DFT results

Crystal, Space group, System, Functional, Result
ZrHfTe₂Se₂, -, "two-dimensional structure, in-plane ε_xx = ε_yy = +0.8%", PET-MAD-S 1.6 (machine-learned potential), elastic strain energy 1.200 meV per atom; mean in-plane 2D stress (positive = tensile) 0.538 N/m
β-VLiAsO₅, -, uniaxially strained by +1.5% along [100], SevenNet-0 (machine-learned potential), "elastic strain energy 0.342 meV per atom; σ (uniaxial, tension positive) 0.571 GPa"
Zn₂MgCdTe₄, Pmm2, uniaxially strained by +4.5% along [010], DFT-PBE, "elastic strain energy 8.446 meV per atom; σ (uniaxial, tension positive) 1.880 GPa"
CdIn2Se4, P-42m, +1% biaxial strain in the (001) plane, DFT-r2SCAN, elastic strain energy 0.920 meV per atom; half-trace of the in-plane stress tensor (compression negative) 0.517 GPa